DFT results

At the PBEsol+D3 level, LiCuGa2Se4 [I-42m] shows a V/N of 21.7 Å³/atom. According to r2SCAN, AgCuF6 [C2] has a V/N of 12.0 Å³/atom. According to HISS+SOC, the (110) surface of MgRhPdZn [F-43m] (4.3 Å film) has a calculated band-gap energy of 0.00 eV. At the r2SCAN level, a v_{Zn}^{×} center in YIrZn4 [F-43m] (vs. pure elements, 24 atoms/cell) shows a formation energy E_f of 1.55 eV. According to PBEsol, LaLu7Si8O28 [P1] has a V/N of 11.9 Å³/atom. At the LDA level, a Br_{Se} center in Bi3Te2Se2 [C2/m] (x_Br = 16.7%) shows a N(E) within ~0.4 eV of EF of 0.408 states/eV per atom. At the HSEsol level, a film with its surfaces parallel to the (001) planes of NbRhPt3 (film thickness ca. 8 Å, Miller indices {110} in the underlying tetragonal lattice, Ta substitution at the outermost Nb positions) shows a N(E) within ~0.2 eV of EF of 0.504 states/eV per atom. At the HSE06 level, K2FeC4O4 [Fddd] shows a calculated largest spacing between adjacent energy levels near the Fermi level of 4.732 eV and a calculated HOMO-LUMO energy gap ΔEHL of 4.732 eV. At the PET-OMat-S (machine-learned potential) level, a v_{Fe}^{×} center in FeCo2 [P4/mmm] (supercell size: 24 atoms, chemical potential limit: Co-rich) shows a formation energy E_f of 1.66 eV. At the r²SCAN+D3(BJ) level, a two-dimensional structure of NbMoSe4 [C2/m] (2-layer slab) shows a cleavage energy of 0.50 J/m2. At the PBEsol level, the (100) surface plane of TaV2Co5 [I4/mmm] (film 3.6 angstroms in thickness) shows a N(E) within ~0.2 eV of EF of 1.288 states/eV per atom. According to PBEsol, a Va_{Ti}^{×} center in Ta3TiV2C6 [P3m1] (vs. pure elements, 48 atoms/cell) has a formation energy E_f of 6.78 eV. At the PET-OMAD-S (machine-learned potential) level, the (010) surface plane of Ag2AsS3 [Imm2] (film 5.7 angstroms in thickness) shows an E_surf of 0.24 J/m2. At the r²SCAN+rVV10 level, a neutral O interstitial in Sr2PbGe2 [Cmmm] (30-atom cell, from the pure elements) shows a formation energy E_f of -3.17 eV. At the r2SCAN level, an Al_{Ga} center (next to 1 As and 3 Sb) in ordered GaAs0.5Sb0.5 [Pmn2_1] (sublattice concentration 1/16) shows a lattice parameter a of 4.176 angstrom, a b-axis lattice constant of 8.359 angstrom, a unit cell dimension c of 5.889 angstrom, an average distance from the impurity site to the 4 nearest atoms of 2.594 angstrom and a per-atom volume change ΔV/V0 of 0.135 %. At the HSE06@PBE level, KO3I [P21/m] shows a calculated band-gap energy of 4.11 eV. When KO3I (P1) is measured, the optical gap is 4.02 eV (single crystal, 298 K, optical absorption edge). According to r2SCAN, the (110) surface plane of Rh8Al [I4/mmm] (film 22.7 angstroms in thickness) has a N(E) within ~0.2 eV of EF of 1.427 states/eV per atom. According to r2SCAN, the (11-20) surface plane of Fe2Co2PtNi [P-3m1] (film 8.1 angstroms in thickness) has a mean nearest-neighbour (NN) spacing of 2.424 angstrom, a distance between the top and bottom atomic planes of the slab of 6.204 angstrom and a shortest interatomic distance of 2.381 angstrom. At the PET-OMat-S (machine-learned potential) level, Pb substituting for Na (8-fold site) in Na2UTeO7 [Ama2] (1 in 8) shows a substitutional energy of 1.05 eV. At the PET-MAD-S 1.6 (machine-learned potential) level, Li substituting for Cu in CuAuSn [I4/mmm] (1 in 10) shows a substitutional energy of -0.99 eV. At the r2SCAN level, FeRh4ZnSn2 [P4/mmm] shows a N(E) within ~0.4 eV of EF of 0.474 states/eV per atom, a degree of spin polarisation around EF of -43.11 % and a largest on-site spin moment of 3.420 Bohr magnetons. According to r²SCAN+SOC, a neutral Al-on-Sc antisite in Sc2AuAl3 [R-3m] (24-atom cell) has a N(E) within ~0.4 eV of EF of 0.596 states/eV per atom. According to mBEEF, a v_{Ge}^{×} center (6-fold site) in Ni6HfGe4 [P-6m2] (supercell of 33 atoms) has a N(E) within ~0.4 eV of EF of 0.536 states/eV per atom. According to HSE06, As substituting for Sb in Ti10Al3Sb3 [P-62m] (1 in 6) has a N(E) within ~0.4 eV of EF of 0.484 states/eV per atom. According to LDA, Zn12Sb5As3O24 [P1] has a hole eff. mass (directional harmonic avg.) of 2.930 m0. At the PBEsol level, the (100) surface plane of AuAsO4 [I-4] (film 9.0 angstroms in thickness) shows an ionization potential of 7.86 eV. According to v2-sregTM, W [Pm-3n] has a N(E) within ~0.4 eV of EF of 0.390 states/eV per atom. According to PBEsol, a Mo_{Zr}^{×} center in Zr2MoRh [Fm-3m] (supercell of 32 atoms) (remark: doubtful) has a N(E) within ~0.4 eV of EF of 0.695 states/eV per atom. At the r2SCAN level, Sm2SbO2 [I4/mmm] shows a N(E) within ~0.2 eV of EF of 1.149 states/eV per atom, a degree of spin polarisation around EF of 88.86 % and a largest on-site spin moment of 4.959 Bohr magnetons. According to HISS, FeCo2NiSe6 [R3] has a N(E) within ~0.4 eV of EF of 0.237 states/eV per atom. At the WC level, a S_{O} center in SrZnC2O6 [R-3] (x_S = 16.7%) shows a calculated largest spacing between adjacent energy levels near the Fermi level of 2.916 eV and a calculated HOMO-LUMO energy gap ΔEHL of 2.916 eV. According to r2SCAN, Nb6Mo5Cu [Immm] has a N(E) within ~0.4 eV of EF of 0.693 states/eV per atom.